[DD-PBE0 on HSE06 geometries] Si, Zn at a substitutional site (ZnSi), charge 0, spin 1, about C3v symmetry, nucleus: Si with 4 Si at 2.36 to 2.37 Å, 5.94 Å from the atom with the most spin, mean of 6 alike (remark: the ground state is unsure; sensitive to the k-mesh; the isotropic part lacks core polarization): isotropic HFCC of ²⁹Si = -4.93 MHz, A_dip(²⁹Si) (A∥ = A_iso + 2A_dip) = -2.23 MHz